Within r2SCAN, CuInW2O8 in C2/c (at 600 K) is found to have a frequency below which heat is carried in 100 nm grains (50%) of 61 cm-1 and a frequency below which heat is carried in 100 nm grains (90%) of 400 cm-1.